## ordered HfS1.5Se0.5 (P3m1), As incorporated on the S sublattice (site 1 of 3), on 1 of 12 sublattice sites
MGGAC results
remark: doubtful
net spin moment of the cell: 1 μB
largest spin moment on one atom: 0.303 μB

## stannite Cu2CdSiTe4 (I-42m), W substituting for Cd, 1 in 4
PBEsol results
remark: doubtful: the moment doesn't fit the electron count, so bands are partly filled on this k-mesh
net spin moment of the cell: 1.852 μB
largest spin moment on one atom: 0.876 μB

## YCd2SbO6 (R3), Sn incorporated on the Sb sublattice, on 1 of 4 sublattice sites
LDA results
remark: doubtful: the moment doesn't fit the electron count, so bands are partly filled on this k-mesh
net spin moment of the cell: 0.868 μB
largest spin moment on one atom: 0.096 μB

## Hf2TiSiO8 (I-4m2), Al incorporated on the Si sublattice, on 1 of 4 sublattice sites
LDA results
remark: doubtful: the moment doesn't fit the electron count, so bands are partly filled on this k-mesh
net spin moment of the cell: 0.690 μB
largest spin moment on one atom: 0.087 μB